DFT results

Crystal & Symmetry & Method & Average net Bader charge per Ti atom [e] & Average net Bader charge per Te atom [e] & Average net Bader charge per S atom [e] \\
\hline
Ti2TeS6 & C2/m & r²SCAN+rVV10 & 1.86 & 1.33 & -0.84 \\